First-principles data

At the vdW-DF2 level, C3 Ge12 Si1 (R3m, #160) (remark: doubtful: it includes the strain energy of another functional's geometry) shows a formation enthalpy of 0.6 eV per atom.
According to HSE06, B1 Rh3 Ti1 (Pm-3m, #221) (remark: doubtful: it includes the strain energy of another functional's geometry) has a formation enthalpy of -0.7 eV per atom.
At the RPA@r2SCAN level, Cr1 Nb2 Rh1 (P4/mmm, #123) (remark: doubtful: it includes the strain energy of another functional's geometry) shows a formation enthalpy of -0.2 eV per atom.
At the LDA level, C6H2Ga2Cl2O4 (P-1, #2) shows a formation enthalpy of -0.8 eV per atom.
According to LDA, H6 Pb1 Sr1 (R-3, #148) (remark: doubtful) has a formation enthalpy of 0.0 eV per atom.
At the PBEsol level, Cd1 F6 Mo1 (R-3, #148) shows a formation enthalpy of -2.3 eV per atom.
According to vdW-DF, Mg2Cd4Se5S (P1) (remark: doubtful: it includes the strain energy of another functional's geometry) has a formation enthalpy of -0.9 eV per atom.
According to r²SCAN, ordered Mo2.5W0.5Ru2 (P4/mmm, #123) has a formation enthalpy of 0.3 eV per atom.
At the HSE06 level, Ag1 Mo1 (Pm-3m, #221) (remark: doubtful: it includes the strain energy of another functional's geometry) shows a formation enthalpy of 1.2 eV per atom.
At the HSE06 level, Cd1 Pb1 S1 Se1 (P2/m, #10) (remark: doubtful: it includes the strain energy of another functional's geometry) shows a formation enthalpy of -0.5 eV per atom.
At the rMS-RPBEl level, S5 Sn1 Te1 V2 (P3m1, #156) (remark: doubtful: it includes the strain energy of another functional's geometry) shows a formation enthalpy of -0.4 eV per atom.
According to rev-vdW-DF2, Ta2 V1 W3 (P4/mmm, #123) (remark: doubtful: it includes the strain energy of another functional's geometry) has a formation enthalpy of -0.1 eV per atom.
According to AM05, HgZn5Se2Te4 (P3m1) has a formation enthalpy of -0.4 eV per atom.
At the HSE06 level, F6 In1 Ru1 (R-3m, #166) (remark: not the ground state) shows a formation enthalpy of -1.9 eV per atom.
According to r²SCAN, Cu5 Rh1 (P2/m, #10) has a formation enthalpy of 0.0 eV per atom.
At the SCAN+rVV10 level, As1 Ca1 Li2 P1 (I4mm, #107) shows a formation enthalpy of -0.9 eV per atom.